Calculated properties

According to PET-MAD-S 1.6 (machine-learned potential), trigonal Ta2NbMoP4 [P3m1, no. 156] has a bulk modulus of 172 GPa.
According to PET-OMAD-S (machine-learned potential), tetragonal CaMgSn [P4/nmm, no. 129] has a bulk modulus of 39 GPa.